Computed values

A-La2O3, N_O–Zr_La, charge +1, spin 1/2, on the O site with 6 La at a mean 2.73 Å, about C1 symmetry, nucleus: La with 6 O at 2.35 to 2.72 Å and 1 N at 2.76 Å, 2.76 Å from the atom with the most spin by DD-PBE0 on HSE06 geometries (remark: this charge is never the stable one) → atomic spin population (Voronoi partitioning) -0.002 electrons
a-InGaZnO (In:Ga:Zn = 1:1:2), O atom (neighbours Zn at 1.88 Å (which has 3 O), Zn at 1.99 Å (4 O), In at 2.25 Å (6 O), In at 2.53 Å (5 O); 2.4 Å from the defect) at an O vacancy (charge +2; the missing O was bonded to 1 Ga and 3 Zn; nearest metals Zn at 2.1 Å, Zn at 2.3 Å, Ga at 2.9 Å, Zn at 2.9 Å and Zn at 3.4 Å) by LAK on r²SCAN geometries (remark: such values missed their lab check; a learned potential made the glass) → C_Q (e²qQ/h) of ¹⁷O 2.60 MHz, asymmetry parameter η of the electric field gradient tensor 0.52